Calculated properties

## TiRuPdGa in I$\bar{4}$m2, #119
TM results
density of states within about 0.2 eV of the Fermi level: 0.310 states/eV per atom
mean Fermi velocity: 5.640 10⁵ m/s

## NbZnPt$_{2}$ in P4/mmm, #123
DFT-LDA results
density of states within about 0.2 eV of the Fermi level: 0.774 states/eV per atom
mean Fermi velocity: 3.335 10⁵ m/s

## ScSb in P6$_{3}$/mmc, #194
DFT-LDA results
density of states within about 0.2 eV of the Fermi level: 0.130 states/eV per atom

## YRh in Pm$\bar{3}$m, #221, in the unit cell of ScRh
LDA+SOC results
density of states within about 0.2 eV of the Fermi level: 0.506 states/eV per atom
mean Fermi velocity: 4.916 10⁵ m/s

## Mo$_{3}$CuAl$_{4}$ in P4/mmm, #123
LDA (VWN) results
density of states within about 0.2 eV of the Fermi level: 0.640 states/eV per atom

## TiAl3-type Pd3In in I4/mmm, at 5 GPa
r2SCAN meta-GGA results
density of states within about 0.2 eV of the Fermi level: 0.358 states/eV per atom
mean Fermi velocity: 7.322 10⁵ m/s

## NaFePb$_{2}$O$_{6}$ in R3, #146
optPBE-vdW results
density of states within about 0.2 eV of the Fermi level: 0.483 states/eV per atom
spin polarisation near the Fermi level: -40.38 %
largest spin moment on one atom: 1.651 μB

## Sn$_{3}$Si$_{4}$C$_{3}$ in R3m, #160, (0001) in-plane biaxial strain of +1%
HISS results
remark: doubtful
density of states within about 0.2 eV of the Fermi level: 0.067 states/eV per atom
energy relative to the unstrained cell: 2.212 meV/atom

## NiMoO3 in R-3, +2% biaxial strain in the (0001) plane, other dimensions held
r2SCAN meta-GGA results
density of states within about 0.2 eV of the Fermi level: 0.366 states/eV per atom
spin polarisation near the Fermi level: 57.46 %
largest spin moment on one atom: 1.517 μB
energy relative to the unstrained cell: 11.11 meV/atom
mean in-plane stress, positive in tension: 8.166 GPa

## LiBa2NbO6 in Fm-3m
r2SCAN meta-GGA results
remark: doubtful: a missing or small moment may come from starting with too little spin, or none
density of states within about 0.2 eV of the Fermi level: 1.260 states/eV per atom

## CuSiSO$_{2}$ in Pmc2$_{1}$, #26, at a pressure of 4 GPa
r2SCAN+rVV10 results
density of states within about 0.2 eV of the Fermi level: 0.290 states/eV per atom
spin polarisation near the Fermi level: -71.24 %
largest spin moment on one atom: 0.270 μB

## CuSn in P6/mmm, #191
r2SCAN meta-GGA results
density of states within about 0.2 eV of the Fermi level: 0.388 states/eV per atom

## AuIn in I41/amd
DFT-LDA results
density of states within about 0.2 eV of the Fermi level: 0.394 states/eV per atom

## Au$_{3}$Ag$_{2}$ in C2/m, #12, at a pressure of 4 GPa
r2SCAN meta-GGA results
density of states within about 0.2 eV of the Fermi level: 0.245 states/eV per atom

## MoCu4 in I4/m
HSE06 hybrid DFT results
density of states within about 0.2 eV of the Fermi level: 0.518 states/eV per atom

## ordered SbP$_{0.5}$As$_{1.5}$Al in R3m, #160
r2SCAN+D3(BJ)+SOC results
density of states within about 0.2 eV of the Fermi level: 0.344 states/eV per atom